Hf3Ti on amorphous HfO2 by r2SCAN (remark: a learned potential made the glass; this method failed a lab check: effective work function on HfO₂) => effective metal work function 3.62 eV
SiO$_{2}$ with a Mn$_{3}$Au metal gate by r2SCAN (remark: a learned potential made the glass) => effective metal work function 4.45 eV, work function of the separated electrode 4.62 eV, unrelaxed work of separation 0.349 J/m²
ZrO$_{2}$ with a CoCr metal gate by r2SCAN (remark: a learned potential made the glass; this method failed a lab check: effective work function on HfO₂) => effective metal work function 4.20 eV
Al$_{2}$O$_{3}$ with a CoZr metal gate by r2SCAN (remark: a learned potential made the glass; this method failed a lab check: effective work function on HfO₂) => effective metal work function 3.66 eV
SiO$_{2}$ with a NbTi metal gate by r2SCAN (remark: a learned potential made the glass) => effective metal work function 3.93 eV, work function of the separated electrode 3.62 eV, unrelaxed work of separation 2.97 J/m²
SiO$_{2}$ with a BiPt metal gate by r2SCAN (remark: a learned potential made the glass) => effective metal work function 3.89 eV, work function of the separated electrode 3.87 eV, unrelaxed work of separation 0.033 J/m²
PbTi on amorphous Al2O3 by r2SCAN (remark: a learned potential made the glass; this method failed a lab check: effective work function on HfO₂) => effective metal work function 4.10 eV
ZrO$_{2}$ with a CrTa metal gate by r2SCAN (remark: a learned potential made the glass; this method failed a lab check: effective work function on HfO₂) => effective metal work function 3.97 eV
Ca3V on amorphous HfO2 by r2SCAN (remark: a learned potential made the glass; this method failed a lab check: effective work function on HfO₂) => effective metal work function 3.23 eV
HfSiO$_{4}$ with a Mo metal gate by r2SCAN (remark: a learned potential made the glass; this method failed a lab check: effective work function on HfO₂) => effective metal work function 4.04 eV
Al$_{2}$O$_{3}$ with a Ni metal gate by r2SCAN (remark: a learned potential made the glass; this method failed a lab check: effective work function on HfO₂) => effective metal work function 4.54 eV
Ru3Y on amorphous ZrO2 by r2SCAN (remark: a learned potential made the glass; this method failed a lab check: effective work function on HfO₂) => effective metal work function 3.79 eV
SiO$_{2}$ with a Ru$_{3}$Hf metal gate by r2SCAN (remark: a learned potential made the glass) => effective metal work function 4.29 eV, work function of the separated electrode 4.08 eV, unrelaxed work of separation 1.68 J/m²
NbTa on amorphous SiO2 by r2SCAN (remark: a learned potential made the glass) => effective metal work function 4.03 eV, work function of the separated electrode 3.81 eV, unrelaxed work of separation 2.55 J/m²
Al$_{2}$O$_{3}$ with an IrLu metal gate by r2SCAN (remark: a learned potential made the glass; this method failed a lab check: effective work function on HfO₂) => effective metal work function 3.71 eV
ZrO$_{2}$ with a Ta$_{3}$Cr metal gate by r2SCAN (remark: a learned potential made the glass; this method failed a lab check: effective work function on HfO₂) => effective metal work function 3.89 eV
HfO$_{2}$ with a Ga$_{3}$Y metal gate by r2SCAN (remark: a learned potential made the glass; this method failed a lab check: effective work function on HfO₂) => effective metal work function 3.44 eV
W3Sn on amorphous Al2O3 by r2SCAN (remark: a learned potential made the glass; this method failed a lab check: effective work function on HfO₂) => effective metal work function 4.45 eV
ZrO$_{2}$ with a PbPd metal gate by r2SCAN (remark: a learned potential made the glass; this method failed a lab check: effective work function on HfO₂) => effective metal work function 4.20 eV
SiO$_{2}$ with a GaOs metal gate by r2SCAN (remark: a learned potential made the glass) => effective metal work function 4.05 eV, work function of the separated electrode 4.30 eV, unrelaxed work of separation 0.129 J/m²
ZrO$_{2}$ with a Ti$_{3}$Tl metal gate by r2SCAN (remark: a learned potential made the glass; this method failed a lab check: effective work function on HfO₂) => effective metal work function 3.77 eV
SiO$_{2}$ with a Ta$_{3}$Sc metal gate by r2SCAN (remark: a learned potential made the glass) => effective metal work function 3.62 eV, work function of the separated electrode 3.13 eV, unrelaxed work of separation 3.37 J/m²
HfO$_{2}$ with an InIr metal gate by r2SCAN (remark: a learned potential made the glass; this method failed a lab check: effective work function on HfO₂) => effective metal work function 4.00 eV
ZrO$_{2}$ with an IrMo metal gate by r2SCAN (remark: a learned potential made the glass; this method failed a lab check: effective work function on HfO₂) => effective metal work function 4.35 eV